Task: estimate the hybrid DFT (HSE06) result for the (100) facet of BaIr2Sn2 [P4/nmm] (slab thickness = 4.5 Å) (remark: doubtful).
Answer: work function 3.32 eV

Q: What does r²SCAN+SOC give for a Ti atom occupying a Sn lattice site in CuSbSnS4 [Imma] (1 of 4 replaced)?
A: The substitution energy is -3.29 eV.